Computed values

When NiB (nickel monoboride) [Pnma, #62] is calculated with hybrid DFT (HSE06) (remark: without LO-TO splitting), the highest Γ-point phonon frequency is 803 1/cm.
We ran hybrid DFT (HSE06) on SrCuO$_6$I [P312, #149] (+1.5% uniaxial strain along [1-100]) (remark: without LO-TO splitting) and found that its highest Γ-point phonon frequency is 732 1/cm.
We ran DFT (r2SCAN) on LaAgOSe [P4/nmm, #129] (+1% uniaxial strain along [001]) (remark: without LO-TO splitting) and found that its highest Γ-point phonon frequency is 438 1/cm.
We ran DFT (r2SCAN) on ordered Cd$_{0.2}$Zn$_{0.8}$S$_{0.6}$Te$_{0.4}$ [R3m, #160] (-1.5% biaxial strain in the (11-20) plane) (remark: without LO-TO splitting) and found that its highest Γ-point phonon frequency is 339 1/cm.